DFT results

NbO₄Ti (#65), (100) surface plane, 9.9 Å thick by DFT-PBE (remark: doubtful: it includes the strain energy of another functional's geometry) -> surface energy 0.7 J/m²
In₂PSb (#156), (112̄0) surface plane, 4.4 Å thick by PET-OMAD-S (machine-learned potential) -> surface energy 0.4 J/m²